Calculated properties

| Compound | Case | Theory | Remark | C_Q(¹⁷O) [MHz] |
|---|---|---|---|---|
| amorphous In-Zn mixed oxide with a molar In-to-Zn ratio of 1:5 | O atom (bonded to 1 In and 3 Zn; 2.93 Å from the defect) at an O vacancy holding two H (charge 0; as two H on metals; the missing O was bonded to 2 In and 2 Zn; nearest metals Zn at 2.1 Å, Zn at 2.1 Å, In at 2.2 Å, In at 2.8 Å and Zn at 3.2 Å) | HSE06 on r2SCAN geometries | such values missed their lab check; a learned potential made the glass | -3.48 |